Compound  Space group  Case  Method  Remark  Change in the rigid work of separation per Sc atom (from the pure crystal's) [eV]  Peak traction (in rigid separation) [GPa]  Relative change in the peak traction (from the pure crystal's) [%]
Al2O3  R-3c  cleavage through a sheet of Sc on Al sites in the (01-12) plane, corundum-type structure, 2.05 Sc per nm² or 1 per 2 primitive cells of the plane, neutral cell, cut between atomic planes 1.35 Å apart, with O outermost on both sides  r2SCAN  not checked against measurements  -0.88  40.4  -6.2